Calculations on spinel Mg2GeO4 with LDA yield a hole mass (harmonic mean over directions) of 0.887 m_e.
With PBE+U, we obtain for BiMn2VO7 in Cm (+2% biaxial strain in the (001) plane) a largest spin moment on one atom of 3.887 μB.